DFT results

Formula; Space group; Case; Method; Remark; Result
Ni; Fm-3m; N trapped at a vacancy, ferromagnetic, N next to 5 Ni; PBEsol on rescaled RPBE geometries; not checked against measurements; "binding energy of interstitial N to the vacancy (positive if they attract, without zero-point energy) 0.39 eV; binding energy of interstitial N to the vacancy (positive if they attract, with zero-point energy from RPBE) 0.39 eV"
palladium silicide; No. 189; N trapped at a vacancy of Pd, energetically preferred Pd site, 2 Si in the coordination shell of N; r²SCAN; not checked against measurements; "binding energy of interstitial N to the vacancy (positive if they attract, without zero-point energy) 0.59 eV; binding energy of interstitial N to the vacancy (positive if they attract, with zero-point energy) 0.58 eV"
Ru2Al3; I4/mmm; N trapped at a vacancy of Al, the lowest of the inequivalent Al sites, N next to 1 Al and 4 Ru; r²SCAN; not checked against measurements; "binding energy of interstitial N to the vacancy (positive if they attract, without zero-point energy) 0.69 eV; binding energy of interstitial N to the vacancy (positive if they attract, with zero-point energy) 0.71 eV"
trinickel silicide; No. 221; N trapped at a vacancy of Si, 1 Si and 4 Ni around the nitrogen atom; r²SCAN+rVV10 on rescaled r²SCAN geometries; not checked against measurements; "binding energy of interstitial N to the vacancy (positive if they attract, without zero-point energy) 1.15 eV; binding energy of interstitial N to the vacancy (positive if they attract, with zero-point energy from r2SCAN) 1.18 eV"